Computed values

ωB97M-V//r2SCAN+rVV10 run on HCHO(ads) on a-SiO2, OH site density 4.1 /nm², molecular adsorption, coverage 0.69 nm⁻² (remark: the same calculation in r2SCAN+rVV10 missed its lab check; one small patch, and a learned potential made the glass; the surface is metastable, as it has a lower form; at best metastable, as a reacted form is lower in r2SCAN+rVV10) finished: ΔE_ads (negative means binding) = -0.71 eV
optB88-vdW run on SiH3(NMe2) adsorbed on bare C54-TiSi2(001), molecular adsorption, coverage 0.64 nm⁻² (remark: not checked against measurements; the slab relaxes otherwise than in r2SCAN+rVV10; the thin slab distorts; the surface is metastable, as it has a lower form) finished: ΔE_ads (negative means binding) = -1.70 eV